Simulation summary

crystal & symmetry & system & functional & remark & result \\
\hline
Bi$_4$Ta$_2$O$_{11}$ & #2 & Se$_\text{O}$ (site 4 of 11), 1 in 22 & MACE-MPA-0+D3(BJ) (machine-learned potential) & - & substitution energy E$_{sub}$ 3.34 eV \\
LaAuZn$_2$Si(100) surface & #44 & 12.7 Å film & r2SCAN meta-GGA & - & electronic density of states near the Fermi level (within about 0.2 eV) 0.447 states/eV per atom \\
FeNi$_3$B$_2$ & #5 & Zn$_\text{Ni}$ (next to 4 B, 4 Fe and 7 Ni), 5.56% Zn & DFT (PBEsol) & - & electronic density of states near the Fermi level (within about 0.4 eV) 0.687 states/eV per atom; spin polarisation of the electronic states near the Fermi level -24.84 %; total spin moment m$_s$ of the cell 12.45 μB; highest spin moment of any atom 1.873 μB \\
CaMgC$_3$ & #31 & - & Hartree-Fock & doubtful: the cell and its end members may not have kept one structure & E$_{mix}$ (ref. Mg$_2$C$_3$ and Ca$_2$C$_3$, both Pnnm) 46.79 meV per atom \\
LaAu2ZnAl & I-4m2 & - & PET-OMAD-S (machine-learned potential) & - & Voigt–Reuss–Hill shear modulus 11.62 GPa; E$_{VRH}$ 33.43 GPa; C11 92.00 GPa; C12 88.88 GPa; C13 88.18 GPa; C33 120.5 GPa \\
Li3SrNb4O12 & Im-3 & neutral Sr-on-Li antisite, 40-atom cell & r2SCAN meta-GGA & - & average outward relaxation of the first-neighbor shell around the defect 0.220 Å; displacement d$_{max}$ of the most displaced host atom 0.222 Å \\
Sc$_5$Sb$_3$S & #162 & - & HSE06 hybrid DFT & - & electronic density of states near the Fermi level (within about 0.4 eV) 0.528 states/eV per atom \\
Sc$_2$Ni$_3$Zn & #194 & Mg$_\text{Sc}$, 1 in 12 & r2SCAN meta-GGA & - & substitution energy E$_{sub}$ 0.51 eV \\
Cs2NH5 & Cm & - & DFT (PBEsol) & - & conduction-band effective mass 0.88 m₀ \\
MgTaIrZn(110) surface & #216 & 13.3 Å film & DFT (PBEsol) & - & surface energy σ 1.91 J/m^2 \\
Al$_2$C(10$\bar{1}$0) surface & #194 & 13.5 Å film & rVV10 & - & electronic density of states near the Fermi level (within about 0.2 eV) 0.060 states/eV per atom \\
vanadium tetraphosphide(001) surface & #15 & 5.4 Å film & r2SCAN meta-GGA & - & surface energy σ 0.95 J/m^2 \\